DFT results

* TlAcS2 (R-3m, #166): r2SCAN+rVV10 d_NN(Ac–S) 2.99 Å, d_NN(Tl–S) 3.29 Å
* Ni2RuPt (P4/mmm, #123): r²SCAN d_NN(Ni–Ru) 2.54 Å, d_NN(Ni–Pt) 2.63 Å
* Ca2SbAt (R-3m, #166): r2SCAN+rVV10 d_NN(Ca–Sb) 3.09 Å, d_NN(Ca–At) 3.51 Å
* MgB2H6 (P1, #1): r²SCAN d_NN(B–H) 1.22 Å, d_NN(Mg–H) 1.94 Å